First-principles data

Q: What does rev-vdW-DF2//r2SCAN+rVV10 give for the etch step CHF3(g) → CHF2 (on 1 S) + F (on 2 Mo) (CHF3 breaking its C-F bond) on monolayer MoS2, with one top S in 16 missing (1.40 nm² cell) (remark: not checked against measurements)?
A: The reactant adsorption energy before reaction (negative means binding) is -0.19 eV and the energy of reaction, separated reactants to product is 1.18 eV.

Task: estimate the optB88-vdW//rev-vdW-DF2 result for CH3NC(CH3)NC(ads) → CH2NC(CH3)NC(ads) + H(ads) on the Ni(111) surface (remark: the same calculation in rev-vdW-DF2 missed its lab check).
Answer: forward activation barrier from the adsorbed reactant 0.89 eV

Q: What does r2SCAN+rVV10 give for a surface Mo atom (bonded to 10 Mo, and to 2 C and Co of the adsorbate; 0.2 Å above the adsorbate-free surface's top heavy atom) beside intact adsorbed CoCp2 on clean Mo(110) surface (at a coverage of 0.89/nm²) (remark: partly dissociated, with a bond stretched by over 18%)?
A: The smallest bonded Mo–Mo distance is 2.68 Å, the upper end of the Mo–Mo bond-length range is 3.20 Å, the shortest Mo(surface)–C(adsorbate) bond length is 2.24 Å, the distance from Mo to its farthest bonded C neighbour in the adsorbate is 2.43 Å and the surface–adsorbate Mo–Co bond length is 3.02 Å.

Task: estimate the LDA result for wurtzite GaN with 16.7% Sr and 16.7% Ge on the cation sublattice (fully relaxed, single Ga32Sr8Ge8N48 SQS, single domain) (remark: the same calculation in r2SCAN+rVV10 missed its lab check; linear only in small strains; functionals disagree widely).
Answer: piezoelectric coefficient d33 2.7 pm/V and film piezoelectric modulus d33,f under substrate clamping, along c 1.39 pm/V

Q: What does r2SCAN+rVV10 give for TiI4 on β-Si3N4(0001) with surface coverages of 6.0 NH2/nm² and 6.0 NH/nm² (molecular adsorption, coverage 0.67 nm⁻²) (remark: a bond of the surface opens)?
A: The substrate deformation energy E_def,sub is 2.43 eV, the adsorbate distortion energy is 2.37 eV, the interaction energy of the deformed adsorbate and surface is -5.66 eV, the E_ads,nl (nonlocal dispersion part of the adsorption energy) is -0.60 eV, the zero-point energy change upon adsorption (ΔZPE) is 0.01 eV and the highest harmonic wavenumber of the adsorbate is 407 cm^-1.

Q: What does r2SCAN ΔSCF on r2SCAN+rVV10 geometries give for a surface Sn atom (bonded to 5 O; 1.6 Å below the surface's top heavy atom; one of 6 alike) of clean rutile SnO2(110) (remark: its lab check passed, but had no case like this; less sure, as electrons probably drifted into a level that the hole pulls down)?
A: The Sn 3d5/2 binding energy shift relative to the substrate peak is 0.83 eV and the final-state contribution to the Sn 3d5/2 core-level shift relative to the substrate peak is 0.05 eV.

Q: What does harmonic transition-state theory on RPBE//rev-vdW-DF2 give for the reaction Ti(N(CH3)2)(NH3)(Cp)* → Ti(N(CH3)2)(NH2)(Cp)* + H* on N/Ti-terminated TiN(100)?
A: The log10 k_fwd (s⁻¹) at 200 °C is 9.1, the log10 k_fwd (s⁻¹) at 300 °C is 9.6, the log10 k_fwd (s⁻¹) at 400 °C is 10.0 and the log10 of the site-normalized backward rate constant in s⁻¹ at unit coverages, 300 °C is 2.1.

Q: What does RPBE//rev-vdW-DF2 give for CHC on Ru(0001) (remark: the same calculation in rev-vdW-DF2 missed its lab check)?
A: The reaction energy of formation from gaseous CH4 and gaseous H2 is 2.58 eV.

Q: What does r2SCAN + defect scattering theory give for Co_Si in MoSi2 [No. 139] (remark: not checked against measurements; only the initial slope, as a whole at.% may add far less; may not be converged with the cell's size)?
A: The average residual resistivity per at.% over crystal directions, dilute limit is 64.2 μΩ cm per at.%, the a-axis residual resistivity per atomic percent in the dilute limit is 64.2 μΩ cm per at.% and the c-axis residual resistivity per atomic percent in the dilute limit is 64.2 μΩ cm per at.%.

Q: What does PBEsol give for Al0.75Sc0.25N (wurtzite), Zr content 6.25% of cation sites, compensating cation vacancies 2.08% of cation sites ((0001) film, +2% epitaxial strain, one Al32Sc12Zr3N48 SQS supercell) (remark: not checked against measurements)?
A: The cell length a is 3.349 Å and the c-axis length is 4.763 Å.

Q: What does optB88-vdW//rev-vdW-DF2 give for the reaction Co(CH2CHCH2)(CO)3(g) + Si2H6(g) → CoSi2(s) + 1/2 C2H4(g) + C2H2(g) + 3 CO(g) + 7/2 H2(g) (remark: this method missed its lab check, putting depositions too far uphill)?
A: The electronic contribution to the reaction energy is 3.15 eV, the thermodynamic driving force as ΔG of reaction at 200 °C, each gas at 1 bar is -0.94 eV, the thermodynamic driving force as ΔG of reaction at 300 °C, each gas at 1 bar is -1.69 eV and the thermodynamic driving force as ΔG of reaction at 400 °C, each gas at 1 bar is -2.44 eV.

Q: What does PBE0-D3(BJ) on r2SCAN+rVV10 geometries give for one Ar atom in amorphous Ta2O5 network (remark: not checked against measurements; a learned potential made the glass; in some cells one of the path's saddles is unconfirmed, so the barrier may be too low)?
A: The activation energy for permeation, from the gas phase to the top of the easiest path through the glass (median of 5 cells) is 3.33 eV and the median migration energy Em of 5 model cells (deepest site to the peak of the lowest-barrier path across the glass) is 3.02 eV.